Simulation summary

With r²SCAN, we obtain for the (112) surface of SrCaTl [Pnma] a surface energy of 0.6 J/m². Calculations on the (21-30) surface of DyMgPd [P-62m] with r²SCAN yield a surface energy of 1.2 J/m². With r²SCAN, we obtain for the (110) surface of LaMg6In6 [Immm] a surface energy of 0.7 J/m². With r²SCAN, we obtain for the (131) surface of Nb10C7 [C2/m] a surface energy of 2.4 J/m². With r²SCAN+rVV10, we obtain for the (112) surface of In4As3Se [I-42m] a surface energy of 0.5 J/m². With r²SCAN+rVV10, we obtain for the (110) surface of AlICl2 [C2/m] a surface energy of 0.1 J/m². With r²SCAN, we obtain for the (130) surface of manganese monoboride (MnB) [Cmcm] a surface energy of 3.0 J/m². With r²SCAN+rVV10, we obtain for the (11-20) surface of Sc7P3 [P6_3mc] a surface energy of 1.6 J/m². With r²SCAN, we obtain for the (01-11) surface of Ta4CN [P-3m1] a surface energy of 2.7 J/m². With r²SCAN+rVV10, we obtain for the (221) surface of hafnium oxysulfide (HfOS) [P2_13] a surface energy of 1.2 J/m². Calculations on the (0001) surface of NaAsTeO6 [P-31c] with r²SCAN yield a surface energy of 0.4 J/m². With r²SCAN, we obtain for the (021) surface of CaBi2 [Cmcm] a surface energy of 0.4 J/m². With r²SCAN, we obtain for the (60-1) surface of Sr5Al6 [C2/m] a surface energy of 0.5 J/m². With r²SCAN, we obtain for the (001) surface of NiPdSi2 [P21/m] (no spin) a surface energy of 1.5 J/m². Calculations on the (001) surface of MgHg4Te5 [I-4m2] with r²SCAN yield a surface energy of 0.1 J/m². Calculations on the (110) surface of CaIn [Pm-3m] with r²SCAN+rVV10 yield a surface energy of 0.8 J/m². Calculations on the (110) surface of ZnGa2GeN4 [Pmn2_1] with r²SCAN yield a surface energy of 1.7 J/m². With r²SCAN, we obtain for the (221) surface of Mn3Co8Si5 [Pm-3m] a surface energy of 2.6 J/m². Calculations on the (0001) surface of Ni3In2S2 [R-3m] (no spin) with r²SCAN+rVV10 yield a surface energy of 0.8 J/m². With r²SCAN, we obtain for the (10-1) surface of Y6RuSe5 [C2/m] a surface energy of 0.7 J/m². Calculations on the (111) surface of Sr3UN4 [Fmm2] with r²SCAN yield a surface energy of 0.9 J/m². With r²SCAN, we obtain for the (100) surface of MoRh2 [Pnma] a surface energy of 2.8 J/m². With r²SCAN, we obtain for the (001) surface of SrRhGe2 [Cmcm] a surface energy of 0.9 J/m². With r²SCAN, we obtain for the (001) surface of Li3ZnAl2 [P2_1/m] a surface energy of 0.9 J/m².